Computed values

formula	case	functional	remark	result
amorphous In-Ga-Zn oxide (In:Ga:Zn = 1:4:1)	Ga atom (with a share of the trapped electrons; neighbours O at 1.90, 1.91 and 1.98 Å; nearest metal Ga at 2.67 Å; 1.31 Å from the defect) at an O vacancy (charge 0; the missing O was bonded to 1 In and 2 Ga; nearest metals Ga at 1.3 Å, Ga at 1.7 Å, In at 2.5 Å, Ga at 3.1 Å and Ga at 3.4 Å)	HSE06 on r2SCAN geometries	such values missed their lab check; a learned potential made the glass; the sign means little, as η is near 1	quadrupole coupling C_Q of ⁷¹Ga 27.9 MHz; field-gradient asymmetry η 0.88
In-Ga-Zn oxide (amorphous, 1:1:4 metal atomic ratio)	Ga atom (bonded to 4 O at 1.79 to 1.86 Å), sample 4, generated by quenching, no defect introduced	LAK on r2SCAN geometries	such values missed their lab check; a learned potential made the glass	quadrupole coupling C_Q of ⁷¹Ga 13.2 MHz
In-Ga-Zn oxide (amorphous, 3:1:2 metal atomic ratio)	Ga atom (bonded to 4 O; 2.88 Å from the defect) at interstitial H (charge +1; as a hydroxyl; nearest metals Zn at 2.3 Å, Ga at 2.4 Å, Zn at 2.7 Å, In at 2.8 Å and Ga at 2.9 Å)	r²SCAN	such values missed their lab check; a learned potential made the glass; the sign means little, as η is near 1	quadrupole coupling C_Q of ⁷¹Ga 12.1 MHz; field-gradient asymmetry η 0.96
amorphous In-Ga oxide (In:Ga = 1:2)	Ga atom (neighbours O at 1.86, 1.86, 1.87 and 1.98 Å; H at 1.81 Å; nearest metal In at 2.97 Å; 1.81 Å from the defect) at interstitial H (charge -1; as H on metal; nearest metals Ga at 1.8 Å, In at 1.9 Å, In at 2.7 Å, Ga at 2.9 Å and Ga at 3.4 Å)	HSE06 on r2SCAN geometries	such values missed their lab check; a learned potential made the glass; usually not the lowest form at this charge	quadrupole coupling C_Q of ⁷¹Ga -10.7 MHz; field-gradient asymmetry η 0.81
In-Ga-O in the amorphous phase (In:Ga at. ratio 1:5)	Ga atom (bonded to 4 O; 3.40 Å from the defect) at an O vacancy (charge +2; the missing O was bonded to 1 In and 2 Ga; nearest metals Ga at 2.0 Å, In at 2.4 Å, Ga at 2.5 Å, Ga at 3.4 Å and Ga at 3.7 Å)	HSE06 on r2SCAN geometries	such values missed their lab check; a learned potential made the glass; the structure isn't a minimum in HSE06; includes a lasting rearrangement of the glass	quadrupole coupling C_Q of ⁷¹Ga 13.0 MHz
In-Ga-Zn oxide (amorphous, 4:2:3 metal atomic ratio)	Ga atom (bonded to 4 O; 2.52 Å from the defect) at an O vacancy (charge +2; the missing O was bonded to 2 In, 1 Ga and 1 Zn; nearest metals Zn at 1.8 Å, Ga at 2.5 Å, In at 2.6 Å, In at 2.7 Å and Zn at 3.5 Å)	HSE06 on r2SCAN geometries	such values missed their lab check; a learned potential made the glass; the structure isn't a minimum in HSE06	quadrupole coupling C_Q of ⁷¹Ga 20.6 MHz
In-Ga-Zn oxide (amorphous, 1:3:6 metal atomic ratio)	Ga atom (bonded to 4 O; 2.78 Å from the defect) at interstitial H (charge +1; as a hydroxyl; nearest metals Zn at 2.5 Å, Zn at 2.7 Å, In at 2.7 Å, Zn at 2.7 Å and Ga at 2.8 Å)	r²SCAN	such values missed their lab check; a learned potential made the glass; includes a lasting rearrangement of the glass	quadrupole coupling C_Q of ⁷¹Ga 21.6 MHz; field-gradient asymmetry η 0.84
In-Ga-Zn oxide (amorphous, 1:3:2 metal atomic ratio)	Ga atom (bonded to 4 O; 2.76 Å from the defect) at an O vacancy holding two H (charge +2; as one H on metal and a hydroxyl; the missing O was bonded to 1 Ga and 3 Zn; nearest metals Ga at 1.7 Å, Zn at 2.1 Å, Zn at 2.2 Å, Zn at 2.7 Å and Ga at 3.0 Å)	r²SCAN	such values missed their lab check; a learned potential made the glass; includes a lasting rearrangement of the glass	quadrupole coupling C_Q of ⁷¹Ga -11.9 MHz; field-gradient asymmetry η 0.43
In-Ga-Zn oxide (amorphous, 1:2:1 metal atomic ratio)	Ga atom (bonded to 4 O; to 5 O without the defect; 2.76 Å from the defect) at interstitial H (charge +1; as a hydroxyl; nearest metals Ga at 2.4 Å, Ga at 2.4 Å, Ga at 2.7 Å, Ga at 2.8 Å and Ga at 3.2 Å)	LAK on r2SCAN geometries	such values missed their lab check; a learned potential made the glass; includes a lasting rearrangement of the glass; the sign means little, as η is near 1	quadrupole coupling C_Q of ⁷¹Ga 16.3 MHz
amorphous In-Ga-Zn oxide (In:Ga:Zn = 2:3:1)	Ga atom (bonded to 5 O; 3.07 Å from the defect) at interstitial H (charge -1; as H on metal; nearest metals Ga at 1.5 Å, Ga at 1.9 Å, Ga at 3.1 Å, Ga at 3.6 Å and In at 3.8 Å)	HSE06 on r2SCAN geometries	such values missed their lab check; a learned potential made the glass; usually not the lowest form at this charge; includes a lasting rearrangement of the glass	quadrupole coupling C_Q of ⁷¹Ga 20.6 MHz
In-Ga-Zn oxide (amorphous, 2:2:1 metal atomic ratio)	Ga atom (bonded to 5 O; to 4 O without the defect; 3.60 Å from the defect) at interstitial H (charge +1; as a hydroxyl; nearest metals Ga at 2.4 Å, In at 2.6 Å, In at 2.7 Å, In at 3.0 Å and Ga at 3.3 Å)	HSE06 on r2SCAN geometries	such values missed their lab check; a learned potential made the glass; includes a lasting rearrangement of the glass; the sign means little, as η is near 1	quadrupole coupling C_Q of ⁷¹Ga -23.8 MHz
amorphous Ga-Zn oxide (Ga:Zn = 2:1)	Ga atom (bonded to 4 O and 1 H; to 4 O without the defect; 1.86 Å from the defect) at interstitial H (charge -1; as H on metal; nearest metals Ga at 1.6 Å, Ga at 1.9 Å, Ga at 2.6 Å, Zn at 2.7 Å and Zn at 3.2 Å)	r²SCAN	such values missed their lab check; a learned potential made the glass; usually not the lowest form at this charge; the sign means little, as η is near 1	quadrupole coupling C_Q of ⁷¹Ga 26.7 MHz; field-gradient asymmetry η 1
amorphous InGaZnO₄ quenched at 3 K/ps	Ga atom (bonded to 5 O; 3.92 Å from the defect) (the lower in coupling of 2 such) at interstitial H (charge -1; as H on metal; nearest metals Ga at 1.7 Å, Zn at 1.9 Å, Ga at 2.4 Å, Ga at 2.6 Å and Ga at 3.2 Å)	r²SCAN	such values missed their lab check; a learned potential made the glass; usually not the lowest form at this charge	quadrupole coupling C_Q of ⁷¹Ga -22.5 MHz; field-gradient asymmetry η 0.55
In-Ga-Zn oxide (amorphous, 4:1:1 metal atomic ratio)	Ga atom (bonded to 4 O; 3.03 Å from the defect) at interstitial H (charge -1; as a hydroxyl; nearest metals In at 2.4 Å, In at 2.4 Å, In at 2.5 Å, In at 2.9 Å and Ga at 3.0 Å)	r²SCAN	such values missed their lab check; a learned potential made the glass; metals trap two of the electrons, and in HSE06 such forms are almost never as stable as charge +1; includes a lasting rearrangement of the glass	quadrupole coupling C_Q of ⁷¹Ga 5.9 MHz; field-gradient asymmetry η 0.56
In-Ga-Zn oxide (amorphous, 2:1:1 metal atomic ratio)	Ga atom (bonded to 5 O; 3.33 Å from the defect) at interstitial H (charge -1; as a hydroxyl; nearest metals Zn at 2.5 Å, Zn at 2.6 Å, In at 2.6 Å, In at 2.8 Å and Ga at 2.8 Å)	r²SCAN	such values missed their lab check; a learned potential made the glass; metals trap two of the electrons, and in HSE06 such forms are almost never as stable as charge +1; includes a lasting rearrangement of the glass	quadrupole coupling C_Q of ⁷¹Ga 14.0 MHz; field-gradient asymmetry η 0.82
Ga₂O₃ (amorphous)	Ga atom (bonded to 5 O; 3.59 Å from the defect) at an O vacancy holding one H (charge -1; as H on metal; the missing O was bonded to 3 Ga; nearest metals Ga at 1.6 Å, Ga at 1.9 Å, Ga at 2.4 Å, Ga at 3.2 Å and Ga at 3.5 Å)	r²SCAN	such values missed their lab check; a learned potential made the glass; metals trap two of the electrons, and in HSE06 such forms are almost never as stable as charge +1	quadrupole coupling C_Q of ⁷¹Ga -28.4 MHz; field-gradient asymmetry η 0.38
Ga-Zn-O in the amorphous phase (Ga:Zn at. ratio 5:1)	Ga atom (bonded to 5 O; 3.12 Å from the defect) at an O vacancy holding one H (charge +1; as H on metal; the missing O was bonded to 3 Ga; nearest metals Ga at 1.8 Å, Ga at 2.0 Å, Ga at 2.0 Å, Zn at 3.2 Å and Ga at 3.4 Å)	HSE06 on r2SCAN geometries	such values missed their lab check; a learned potential made the glass; includes a lasting rearrangement of the glass	quadrupole coupling C_Q of ⁷¹Ga 7.7 MHz
amorphous In-Ga oxide (In:Ga = 1:1)	Ga atom (bonded to 4 O; 4.00 Å from the defect) at an O vacancy (charge 0; the missing O was bonded to 2 In and 1 Ga; nearest metals Ga at 1.7 Å, In at 1.9 Å, In at 2.0 Å, Ga at 3.7 Å and In at 3.7 Å)	LAK on r2SCAN geometries	such values missed their lab check; a learned potential made the glass; the structure isn't a minimum in HSE06	quadrupole coupling C_Q of ⁷¹Ga -19.5 MHz
Ga-Zn-O in the amorphous phase (Ga:Zn at. ratio 1:1)	Ga atom (bonded to 4 O; 2.51 Å from the defect) at an O vacancy holding one H (charge +1; as H on metal; the missing O was bonded to 2 Ga and 2 Zn; nearest metals Ga at 1.8 Å, Zn at 2.0 Å, Ga at 2.5 Å, Zn at 2.7 Å and Zn at 2.9 Å)	LAK on r2SCAN geometries	such values missed their lab check; a learned potential made the glass	quadrupole coupling C_Q of ⁷¹Ga 16.5 MHz
In-Ga-Zn oxide (amorphous, 1:1:2 metal atomic ratio)	Ga atom (bonded to 4 O at 1.83 to 1.87 Å), sample 6, generated by quenching, no defect introduced	LAK on r2SCAN geometries	such values missed their lab check; a learned potential made the glass	quadrupole coupling C_Q of ⁷¹Ga -15.0 MHz
In-Ga-Zn oxide (amorphous, 2:1:2 metal atomic ratio)	Ga atom (bonded to 4 O; to 5 O without the defect; 2.43 Å from the defect) at an O vacancy holding one H (charge +1; as H on metal; the missing O was bonded to 2 In, 1 Ga and 1 Zn; nearest metals Zn at 1.9 Å, In at 2.2 Å, Ga at 2.4 Å, In at 2.6 Å and Zn at 3.1 Å)	LAK on r2SCAN geometries	such values missed their lab check; a learned potential made the glass	quadrupole coupling C_Q of ⁷¹Ga -25.1 MHz
amorphous Ga-Zn oxide (Ga:Zn = 1:2)	Ga atom (neighbours O at 1.85, 1.86 and 1.93 Å; H at 1.54 Å; nearest metal Zn at 3.15 Å; 1.54 Å from the defect) at an O vacancy holding one H (charge +1; as H on metal; the missing O was bonded to 2 Ga and 2 Zn; nearest metals Ga at 1.7 Å, Zn at 2.5 Å, Zn at 2.7 Å, Zn at 3.4 Å and Ga at 3.6 Å)	r²SCAN	such values missed their lab check; a learned potential made the glass; includes a lasting rearrangement of the glass	quadrupole coupling C_Q of ⁷¹Ga -28.6 MHz; field-gradient asymmetry η 0.36
In-Ga-O in the amorphous phase (In:Ga at. ratio 2:1)	Ga atom (bonded to 4 O; 3.51 Å from the defect) at an O vacancy (charge +2; the missing O was bonded to 3 In and 1 Ga; nearest metals In at 2.1 Å, Ga at 2.1 Å, In at 2.4 Å, In at 2.7 Å and Ga at 3.1 Å)	LAK on r2SCAN geometries	such values missed their lab check; a learned potential made the glass	quadrupole coupling C_Q of ⁷¹Ga 23.8 MHz